DFT results

| compound | system | theory | remark | passivation reaction energy (negative if exothermic) exchanging atoms with trigonal Se and N2 molecules (Fermi level at mid-gap of Al0.25Ga0.75N) [eV] |
|---|---|---|---|---|
| Se atom replacing the N of an N dangling bond backed by two Si, near the Si₃N₄ interface on polar Al₀.₂₅Ga₀.₇₅N faces | interface 2 between Al₀.₂₅Ga₀.₇₅N (N face, (0001̄)) and amorphous Si₃N₄, 1.8 Å into the Si₃N₄ | r2SCAN meta-GGA | one site in one model; not checked against measurements | -0.93 |